Computed values

TiNb₆Mo₃ [P2₁/m] / r2SCAN / N(EF) 0.92 per eV per atom
La₂RuIrGe₄ [Amm2] / r2SCAN / N(EF) 0.55 per eV per atom
ScIrPdSn [F4̄3m] / r2SCAN / N(EF) 0.59 per eV per atom
RhPdZn2 [P4/mmm] / r2SCAN / N(EF) 0.22 per eV per atom
Sc₄PSe₃ [I4/mmm] / r2SCAN / N(EF) 0.41 per eV per atom
BaNi2Al2 [P4/nmm] / r2SCAN / N(EF) 0.57 per eV per atom
Rh₅Pt₆Zn [Immm] / r2SCAN / N(EF) 1.22 per eV per atom
Cr₂MnC₂ [Cmcm] / r2SCAN / N(EF) 0.56 per eV per atom